Simulation summary

With r2SCAN meta-GGA, we obtain for Bi1 Hf5 (No. 65) an absorption of a small sphere in water (400 to 700 nm) of 13 μm²/μm³ and an absorption of a small sphere in water (700 to 1350 nm) of 5.0 μm²/μm³.
Calculations on Al1 Ce1 Rh1 (No. 62) with r2SCAN meta-GGA yield an electrons per atom (filled shells, Al 3p) of 2.0 and a band centre from the Fermi level (filled shells, Al 3p) of -2.56 eV.
Calculations on F1 Fr1 H1 O3 P1 (No. 2) with r2SCAN meta-GGA yield a mean electron effective mass of 0.45 electron masses.
With r²SCAN+rVV10, we obtain for Cu1 In1 Se1 Te2 Zr1 (No. 63) a field gradient Vzz (Cu) of 1.70 ×10²¹ V/m², a field gradient's asymmetry (Cu) of 0.55, a quadrupole coupling size (Cu) of 9.05 MHz, a highest NQR line (Cu) of 4.75 MHz, a field gradient Vzz (In) of -1.80 ×10²¹ V/m² and a field gradient's asymmetry (In) of 0.43.
With r²SCAN+U shifted to the HSE06 gap, we obtain for Ba1 Mn1 Mo1 O6 (No. 149) a refractive index at long wavelengths of 2.19, an electronic permittivity of 4.79, a refractive index at 589 nm of 2.29, a birefringence at long wavelengths of 0.140, a birefringence at 589 nm of 0.171 and a Abbe number of 15.
Calculations on Hf1 Mg3 N6 Ti2 (No. 12) with r2SCAN meta-GGA yield an electron density of states mass of 0.89 m_e, an effective density of conduction states at 300 K of 2.1e+19 per cm³, a distance to the next conduction band of 0.87 eV, a hole mass of 0.57 m_e, a hole density of states mass of 1.1 m_e and an effective density of valence states at 300 K of 2.8e+19 per cm³.
Calculations on In2 Sn1 Sr5 (No. 140) with r2SCAN meta-GGA yield a mean Bader charge (Sr) of 1.26 e, a mean Bader charge (In) of -1.81 e and a mean Bader charge (Sn) of -2.66 e.
Calculations on monoclinic Ag2Mo2O7 (P21/c) with r2SCAN meta-GGA yield a formation energy of -1.60 eV per atom.
Calculations on Fe1 Ga1 Mn1 Ti1 (No. 216) with r2SCAN meta-GGA yield a mean Bader basin volume (Ti) of 10.6 Å³, a mean Bader basin volume (Mn) of 13.8 Å³, a mean Bader basin volume (Fe) of 14.7 Å³ and a mean Bader basin volume (Ga) of 15.6 Å³.
With r²SCAN+rVV10, we obtain for Cu2 Ge1 Te4 (No. 121) a permittivity at 633 nm (ε1) of 1.1 and a permittivity at 633 nm (ε2) of 4.6.
With r2SCAN meta-GGA, we obtain for Mn3Ni12Sn (P4/mmm) an electrons per atom (filled shells, Mn 3d) of 5.7, a band centre from the Fermi level (filled shells, Mn 3d) of -2.56 eV, an electrons per atom (filled shells, Ni 3d) of 8.8, a band centre from the Fermi level (filled shells, Ni 3d) of -2.08 eV, an electrons per atom (filled shells, Sn 5s) of 1.5 and a band centre from the Fermi level (filled shells, Sn 5s) of -8.72 eV.
Calculations on Ce6Pa4O19 (Cm) with r2SCAN meta-GGA yield a computed band gap of 0.00 eV.
With r2SCAN meta-GGA, we obtain for Cu1 Dy2 Rb1 S3 Se1 (No. 63) a hole mass (along a) of 0.39 m_e, a hole mass (along c) of 1.3 m_e and a hole mass (along b) of 6.5 m_e.
With r2SCAN meta-GGA, we obtain for Mg6Pt2Ga (Immm) a states at the Fermi level of 0.41 per eV per atom.
With r²SCAN+rVV10, we obtain for I4 Li2 Pb1 (No. 12) a field gradient Vzz (Li) of 0.055 ×10²¹ V/m², a field gradient's asymmetry (Li) of 0.75, a quadrupole coupling size (Li) of 0.054 MHz, a highest NQR line (Li) of 0.029 MHz, a field gradient Vzz (Pb) of 3.39 ×10²¹ V/m² and a field gradient's asymmetry (Pb) of 0.39.
Calculations on Ag1 Pd2 Pt1 (No. 160) with r2SCAN meta-GGA yield a mean spins with what they induce (Pt) of 0.26 μB.